Q: What does DFT-PBEsol give for the (11-20) facet of ordered In<sub>0.2</sub>Al<sub>0.8</sub>P (R3m) (t<sub>film</sub> = 5.9 Å)?
A: The surface energy σ is 0.95 J/m^2.

Task: estimate the DFT-PBE result for the (010) facet of nisbite (NiSb<sub>2</sub>) (t<sub>film</sub> = 15.7 Å) (remark: doubtful: it includes the strain energy of another functional's geometry).
Answer: surface energy σ 0.76 J/m^2

Q: What does rVV10 give for the (110) facet of rock-salt TiN (t<sub>film</sub> = 6.0 Å) (remark: doubtful: it includes the strain energy of another functional's geometry)?
A: The surface energy σ is 2.99 J/m^2.

Task: estimate the DFT-PBE result for the (11-20) facet of InGaNAs (P3m1) (t<sub>film</sub> = 7.5 Å) (remark: doubtful: it includes the strain energy of another functional's geometry).
Answer: surface energy σ 0.42 J/m^2